{"compound": "CdPbTeSe", "space_group": "P4/mmm", "method": "PET-OMat-S (machine-learned potential)", "remark": "without LO-TO splitting", "highest optical phonon frequency at Γ [1/cm]": 109}